Computed values

[GGA-PBEsol] AgAuHg2Te2I2 (Pmc21) (remark: doubtful: the cell and its end members may not have kept one structure): mixing enthalpy with respect to Pmma AgHgTeI and Pmma AuHgTeI = -9.129 meV per atom